At the r²SCAN on HSE06 geometries level, a gallium vacancy defect in β-Ga2O3 (C2/m) (charge +2, spin 3/2, on the Ga site with 4 O at a mean 1.84 Å, about C1 symmetry, nucleus: Ga with 4 O at 1.83 to 1.87 Å, 6.17 Å from the atom with the most spin, mean of 2 alike) (remark: a lower, rearranged state exists; the state is in doubt; the ground state is unsure) shows a ⁶⁹Ga quadrupole coupling constant of -21.3 MHz and a ∫(ρ↑ − ρ↓) dV over the atom's Voronoi cell of -0.004 electrons. At the PBEsol on HSE06 geometries level, a phosphorus dopant on a nitrogen site next to the fluorine interstitial in GaN (charge 0, spin 1/2, about Cs symmetry, nucleus: Ga with 3 N at 1.92 to 1.95 Å, 1 F at 2.11 Å and 1 P at 2.35 Å, 2.35 Å from the atom with the most spin) (remark: this charge is never the stable one) shows a ⁶⁹Ga quadrupole coupling constant of 34.3 MHz and a ∫(ρ↑ − ρ↓) dV over the atom's Voronoi cell of 0.042 electrons.